Task: estimate the r2SCAN + SOC result for Sr₂ZnHfSe₅ [Cmc2₁, No. 36].
Answer: r2SCAN band gap with spin-orbit coupling 0.88 eV

Q: What does r2SCAN + SOC give for Sr₂ScAlO₅ [Cmc2₁, No. 36]?
A: The r2SCAN band gap with spin-orbit coupling is 4.48 eV.

Task: estimate the r2SCAN + SOC result for YCu5S4 [Immm].
Answer: r2SCAN band gap with spin-orbit coupling 0.46 eV

Task: estimate the r2SCAN + SOC result for NaBi₃O₄Br₂ [Amm2, No. 38].
Answer: r2SCAN band gap with spin-orbit coupling 2.23 eV